sublimation of 2 BeCl2(s) to Be2Cl4(g), framework phase, space-group symmetry I41/acd, 16 f.u. in the primitive cell
functional: rev-vdW-DF2
remark: this method missed its lab check on differences between like compounds; probably too high, as the crystal has no thermal expansion or disorder
sublimation entropy at 298 K and 1 bar: 220 J/(mol K)